Computed values

When BaCaLa2Ir in P4/mmm is calculated with GGA-PBEsol, the E_form is -0.3 eV per atom. We ran MS1 on NbPd4 in I4/m and found that its E_form is -0.4 eV per atom.